Hf3Zr2C2N3 [I4mm], (110) facet, 9.1 Å film by hybrid DFT (HSE06) -> calculated energy band gap 0.0 eV
C1b MnRhSb, (110) facet, 10.6 Å film by hybrid DFT (HSE06) -> E_vac − E_F 4.4 eV
hafnium selenide HfSe3, 2D slab by hybrid DFT (HSE06) -> electron affinity (EA) 4.6 eV
Sn4Ge11Si [P3m1], neutral Sn vacancy (site 4 of 4), 48-atom cell by HISS (remark: doubtful: a label or description may not fit the structure that was computed) -> N(E) within ~0.4 eV of E_F 0.112 states/eV per atom
cesium molybdenum sulfide CsMo3S3 [P6_3/m], (0001) facet, 8.8 Å film by DFT (PBEsol) -> electron affinity (EA) 4.0 eV
Ba-Rh-Zn compound BaRh2Zn [R3m], (11-20) facet, 10.9 Å film by PET-OMat-S (machine-learned potential) -> γ_surf 1.0 J m-2
cubic PdSe2, In_{Pd}, 1 in 8 by PET-OMAD-S (machine-learned potential) -> substitution energy E_sub 0.4 eV
tetragonal Rb2ZrBr6 [I4/m], potassium atom occupying a rubidium lattice site, substituted fraction x = 1/8 by DFT (r2SCAN) -> calculated widest band gap in the vicinity of the Fermi level 3.182 eV, calculated energy gap between occupied and unoccupied states 3.182 eV
Hf3V2Se9Te [P3m1] by vdW-DF-cx -> N(E) within ~0.4 eV of E_F 0.408 states/eV per atom, spin polarisation in the vicinity of the Fermi level 66.77 %, maximum atom-resolved spin moment 1.334 Bohr magnetons
Zn-In compound ZnIn8 [I4/mmm] by DFT (PBEsol) -> calculated energy band gap 0.0 eV
cadmium mercury telluride Cd3HgTe4 [Amm2] by DFT (PBEsol) -> mixing energy relative to CdTe and HgTe in the P42/mnm structure 3.613 meV/atom
Ca2TiO4 [Fddd], neutral O vacancy, 28-atom cell by r2SCAN+rVV10 -> calculated widest band gap in the vicinity of the Fermi level 2.897 eV, calculated energy gap between occupied and unoccupied states 1.390 eV